Simulation summary

| compound | case | functional | remark | result |
|---|---|---|---|---|
| reaction N₂H₄* + F* → NH₂NH* + HF* on the Ir(100) surface | - | harmonic transition-state theory on rev-vdW-DF2 | this method missed its lab check on barriers; a lower minimum lies just before the saddle | base-10 logarithm of the per-site forward rate constant in s⁻¹ at 200 °C and unit coverages 12.6; base-10 logarithm of the per-site forward rate constant in s⁻¹ at 300 °C and unit coverages 12.9; base-10 logarithm of the per-site forward rate constant in s⁻¹ at 400 °C and unit coverages 13.1 |
| the reaction Ru(acac)3* → Ru(CH3C(O)CHC(CH2)O)(acac)2* + H* on Ru(0001) precovered with 3.1 C2H5 per nm² | 1.59 nm² cell, acac: acetylacetonate | harmonic transition-state theory on optB88-vdW//rev-vdW-DF2 | the same calculation in rev-vdW-DF2 missed its lab check on clean surfaces' barriers; may be too fast, as any rise to the separated fragments isn't counted | log10 of the rate constant of the forward reaction in s⁻¹ at 200 °C 8.3; log10 of the rate constant of the forward reaction in s⁻¹ at 300 °C 9.1; log10 of the rate constant of the forward reaction in s⁻¹ at 400 °C 9.7 |
| the reaction Mo(N(CH3)2)4* → Mo(N(CH3)2)3* + N(CH3)2* on Mo(321) precovered with 5.4 Al per nm² | 1.67 nm² cell | harmonic transition-state theory on optB88-vdW//rev-vdW-DF2 | the same calculation in rev-vdW-DF2 missed its lab check on clean surfaces' barriers; may be too fast, as any rise to the separated fragments isn't counted | log10 of the rate constant of the forward reaction in s⁻¹ at 200 °C 12.4; log10 of the rate constant of the forward reaction in s⁻¹ at 300 °C 12.6; log10 of the rate constant of the forward reaction in s⁻¹ at 400 °C 12.8; log10 of the reactive uptake coefficient per gas-surface collision at T = 300 °C 0.0 |
| the reaction Si3H8* → SiH3SiH2* + SiH3* on Si-terminated TaSi2(10-12) precovered with 3.9 N(CH3)2 per nm² | 1.53 nm² cell | harmonic transition-state theory on optB88-vdW//rev-vdW-DF2 | the same calculation in rev-vdW-DF2 missed its lab check on clean surfaces' barriers; an adsorbed state may be short-lived; it may split as it lands; the surface itself rearranges; the layer rearranges into a higher form than its reference, and a lower one may exist; only an estimate, as no saddle converged | log10 of the rate constant of the forward reaction in s⁻¹ at 200 °C -5.2; log10 of the rate constant of the forward reaction in s⁻¹ at 300 °C -2.7; log10 of the rate constant of the forward reaction in s⁻¹ at 400 °C -0.8 |
| the reaction Rh(C2H4)2(Cp)* → Rh(cyclo[CCHCHCHCH])(C2H4)2* + H* on Rh(211) precovered with 7.9 O per nm² | 1.78 nm² cell | harmonic transition-state theory on RPBE//rev-vdW-DF2 | the layer rearranges into a higher form than its reference, and a lower one may exist; an adsorbate's ring lies on the surface, and has nearly left its metal; an adsorbed state may be short-lived; the barrier may be too high, as the path starts above the reactants' lowest state; may be too fast, as any rise to the separated fragments isn't counted; the reactant is unbound in this method, so this means little | log10 of the rate constant of the forward reaction in s⁻¹ at 200 °C -1.6; log10 of the rate constant of the forward reaction in s⁻¹ at 300 °C 1.0; log10 of the rate constant of the forward reaction in s⁻¹ at 400 °C 2.8 |
| the reaction Ru(tmm)(CO)3* → Ru(CH2C(CH)CH2)(CO)3* + H* on Al-terminated RuAl(100) precovered with 6.2 CH3 per nm² | 1.61 nm² cell, tmm: trimethylenemethane | harmonic transition-state theory on r²SCAN+rVV10//rev-vdW-DF2 | the same calculation in rev-vdW-DF2 missed its lab check on clean surfaces' barriers; the barrier may be too high, as the path starts above the reactants' lowest state; the barrier may be too low, as DFT didn't follow the whole path; may be too fast, as any rise to the separated fragments isn't counted | log10 of the rate constant of the forward reaction in s⁻¹ at 200 °C -6.7; log10 of the rate constant of the forward reaction in s⁻¹ at 300 °C -3.2; log10 of the rate constant of the forward reaction in s⁻¹ at 400 °C -0.7; common logarithm of the reaction probability per surface collision from the gas phase at 300 °C, layer blocking not included -14.2 |
| breakdown of Hf(NH₂)F₂ already adsorbed on Hf/N-terminated HfN(100) into HfF₂* and NH₂* | - | harmonic transition-state theory on RPBE//rev-vdW-DF2 | - | log10 of the rate constant of the forward reaction in s⁻¹ at 200 °C -0.9; log10 of the rate constant of the forward reaction in s⁻¹ at 300 °C 1.4; log10 of the rate constant of the forward reaction in s⁻¹ at 400 °C 3.0; log10 kb (s⁻¹ per site, unit coverages) at 300 °C 9.3 |
| reaction AlH2(Cp)* → AlH(Cp)* + H* on Al-terminated Ni2Al3(10-11) | - | harmonic transition-state theory on r²SCAN+rVV10//rev-vdW-DF2 | the same calculation in rev-vdW-DF2 missed its lab check on barriers; an adsorbate's ring lies on the surface, and has nearly left its metal | log10 of the rate constant of the forward reaction in s⁻¹ at 200 °C 7.3; log10 of the rate constant of the forward reaction in s⁻¹ at 300 °C 8.8; log10 of the rate constant of the forward reaction in s⁻¹ at 400 °C 9.9 |